First-principles data

At the r²SCAN+rVV10 level, La₆AsSe₃S₂ (C2/m, No. 12) shows an interband ε2 (0.5 eV) of 55, an interband ε2 (0.75 eV) of 15, an interband ε2 (1 eV) of 5.5, an interband ε2 (1.25 eV) of 2.8, an interband ε2 (1.5 eV) of 1.9 and an interband ε2 (2 eV) of 1.7.

At the r2SCAN meta-GGA level, CaMgZnIn (F-43m) shows an interband ε2 (0.5 eV) of 17, an interband ε2 (0.75 eV) of 35, an interband ε2 (1 eV) of 47, an interband ε2 (1.25 eV) of 58, an interband ε2 (1.5 eV) of 31 and an interband ε2 (2 eV) of 15.

At the r2SCAN meta-GGA level, BaAu₂GaSn (P4/nmm, No. 129) shows an interband ε2 (3 eV) of 7.3 and an interband ε2 (5 eV) of 6.4.

At the r2SCAN meta-GGA level, Hf₆NS (R3̄, No. 148) shows an interband ε2 (3 eV) of 15 and an interband ε2 (5 eV) of 6.2.

According to r2SCAN meta-GGA, Nb₂VRu₅B₂ (P4/mbm, No. 127) has an interband ε2 (0.5 eV) of 5.1, an interband ε2 (0.75 eV) of 9.0, an interband ε2 (1 eV) of 17, an interband ε2 (1.25 eV) of 24, an interband ε2 (1.5 eV) of 33 and an interband ε2 (2 eV) of 34.

At the r2SCAN meta-GGA level, Ca2Rh5ZnP2 (P4/mbm) shows an interband ε2 (0.5 eV) of 50, an interband ε2 (0.75 eV) of 33, an interband ε2 (1 eV) of 38, an interband ε2 (1.25 eV) of 28, an interband ε2 (1.5 eV) of 22 and an interband ε2 (2 eV) of 20.

At the r2SCAN meta-GGA level, ScAu₂Zn₂Ga₂ (R3̄m, No. 166) shows an interband ε2 (3 eV) of 14 and an interband ε2 (5 eV) of 7.1.

According to r2SCAN meta-GGA, Y₂AgZn₃Ga₄ (P4̄m2, No. 115) has an interband ε2 (0.5 eV) of 47, an interband ε2 (0.75 eV) of 42, an interband ε2 (1 eV) of 32, an interband ε2 (1.25 eV) of 23, an interband ε2 (1.5 eV) of 29 and an interband ε2 (2 eV) of 22.

According to r2SCAN meta-GGA, ordered PtGe₀.₇₅Si₀.₂₅ (Pm, No. 6) has an interband ε2 (0.5 eV) of 38, an interband ε2 (0.75 eV) of 31, an interband ε2 (1 eV) of 22, an interband ε2 (1.25 eV) of 16, an interband ε2 (1.5 eV) of 16 and an interband ε2 (2 eV) of 17.

At the r2SCAN meta-GGA level, ScIr₂Si (Cmcm, No. 63) shows an interband ε2 (0.5 eV) of 85, an interband ε2 (0.75 eV) of 52, an interband ε2 (1 eV) of 38, an interband ε2 (1.25 eV) of 26, an interband ε2 (1.5 eV) of 17 and an interband ε2 (2 eV) of 16.

At the r2SCAN meta-GGA level, PdAg2S (Cmcm) shows an interband ε2 (3 eV) of 12 and an interband ε2 (5 eV) of 5.5.

At the r2SCAN meta-GGA level, ScTa4C5 (R-3m) shows an interband ε2 (0.5 eV) of 67, an interband ε2 (0.75 eV) of 46, an interband ε2 (1 eV) of 22, an interband ε2 (1.25 eV) of 16, an interband ε2 (1.5 eV) of 11 and an interband ε2 (2 eV) of 8.3.

According to r2SCAN meta-GGA, Ca3Y3Pt4 (Amm2) has an interband ε2 (3 eV) of 9.4 and an interband ε2 (5 eV) of 6.5.

According to r2SCAN meta-GGA, Mn₃B₄ (Immm, No. 71) has an interband ε2 (0.5 eV) of 58, an interband ε2 (0.75 eV) of 40, an interband ε2 (1 eV) of 31, an interband ε2 (1.25 eV) of 26, an interband ε2 (1.5 eV) of 24 and an interband ε2 (2 eV) of 20.

According to r2SCAN meta-GGA, Y₄C₂BiS (P6̄m2, No. 187) has an interband ε2 (0.5 eV) of 17, an interband ε2 (0.75 eV) of 21, an interband ε2 (1 eV) of 12, an interband ε2 (1.25 eV) of 6.1, an interband ε2 (1.5 eV) of 8.0 and an interband ε2 (2 eV) of 9.2.

At the r2SCAN meta-GGA level, ScAu₅ (P6̄2m, No. 189) shows an interband ε2 (0.5 eV) of 72, an interband ε2 (0.75 eV) of 34, an interband ε2 (1 eV) of 23, an interband ε2 (1.25 eV) of 13, an interband ε2 (1.5 eV) of 11 and an interband ε2 (2 eV) of 14.

According to r2SCAN meta-GGA, Ti₂Ni₂SnSb (I4̄2d, No. 122) has an interband ε2 (0.5 eV) of 3.2, an interband ε2 (0.75 eV) of 3.1, an interband ε2 (1 eV) of 2.2, an interband ε2 (1.25 eV) of 2.3, an interband ε2 (1.5 eV) of 12 and an interband ε2 (2 eV) of 21.

At the r2SCAN meta-GGA level, Ta₄NiIr (I422, No. 97) shows an interband ε2 (0.5 eV) of 76, an interband ε2 (0.75 eV) of 52, an interband ε2 (1 eV) of 47, an interband ε2 (1.25 eV) of 42, an interband ε2 (1.5 eV) of 36 and an interband ε2 (2 eV) of 26.

At the r2SCAN meta-GGA level, EuHfRh₂ (P4/mmm, No. 123) shows an interband ε2 (3 eV) of 9.6 and an interband ε2 (5 eV) of 11.

According to r²SCAN+rVV10, BaSrSn₂Sb (Imm2, No. 44) has an interband ε2 (3 eV) of 12 and an interband ε2 (5 eV) of 6.5.

According to r2SCAN meta-GGA, Sr₂Ag₅Zn₄ (Fmmm, No. 69) has an interband ε2 (0.5 eV) of 128, an interband ε2 (0.75 eV) of 72, an interband ε2 (1 eV) of 43, an interband ε2 (1.25 eV) of 25, an interband ε2 (1.5 eV) of 16 and an interband ε2 (2 eV) of 8.9.

According to r2SCAN meta-GGA, Ag₅Au (Amm2, No. 38) has an interband ε2 (0.5 eV) of 52, an interband ε2 (0.75 eV) of 12, an interband ε2 (1 eV) of 4.8, an interband ε2 (1.25 eV) of 2.6, an interband ε2 (1.5 eV) of 2.5 and an interband ε2 (2 eV) of 2.3.

According to r2SCAN meta-GGA, La₂Cu₄Zn₃In (P4̄m2, No. 115) has an interband ε2 (0.5 eV) of 97, an interband ε2 (0.75 eV) of 59, an interband ε2 (1 eV) of 46, an interband ε2 (1.25 eV) of 34, an interband ε2 (1.5 eV) of 20 and an interband ε2 (2 eV) of 14.

According to r2SCAN meta-GGA, Mg₂Rh₉Ir (P4/mmm, No. 123) has an interband ε2 (3 eV) of 15 and an interband ε2 (5 eV) of 5.1.

According to r2SCAN meta-GGA, LaSc₃Cu₈ (P3m1, No. 156) has an interband ε2 (0.5 eV) of 91, an interband ε2 (0.75 eV) of 57, an interband ε2 (1 eV) of 39, an interband ε2 (1.25 eV) of 30, an interband ε2 (1.5 eV) of 24 and an interband ε2 (2 eV) of 15.

At the r2SCAN meta-GGA level, Sc4HfAg3 (P4/mmm) shows an interband ε2 (3 eV) of 9.0 and an interband ε2 (5 eV) of 5.9.

At the r2SCAN meta-GGA level, MgZr₂Pd₂Zn₂ (C2/m, No. 12) shows an interband ε2 (0.5 eV) of 54, an interband ε2 (0.75 eV) of 45, an interband ε2 (1 eV) of 43, an interband ε2 (1.25 eV) of 31, an interband ε2 (1.5 eV) of 26 and an interband ε2 (2 eV) of 19.

According to r2SCAN meta-GGA, SrCaZnSi₃ (Fmmm, No. 69) has an interband ε2 (0.5 eV) of 11, an interband ε2 (0.75 eV) of 14, an interband ε2 (1 eV) of 20, an interband ε2 (1.25 eV) of 16, an interband ε2 (1.5 eV) of 9.4 and an interband ε2 (2 eV) of 4.9.

According to r2SCAN meta-GGA, YPdPtAg (Pmmm) has an interband ε2 (0.5 eV) of 19, an interband ε2 (0.75 eV) of 30, an interband ε2 (1 eV) of 36, an interband ε2 (1.25 eV) of 34, an interband ε2 (1.5 eV) of 27 and an interband ε2 (2 eV) of 25.

According to r2SCAN meta-GGA, Sc₂CuGa (Fm3̄m, No. 225) has an interband ε2 (3 eV) of 11 and an interband ε2 (5 eV) of 10.

At the r2SCAN meta-GGA level, Sr₃Al₈ (Immm, No. 71) shows an interband ε2 (3 eV) of 15 and an interband ε2 (5 eV) of 4.0.

At the r²SCAN+rVV10 level, LaEu₂SnN (P4/mmm, No. 123) shows an interband ε2 (3 eV) of 13 and an interband ε2 (5 eV) of 7.9.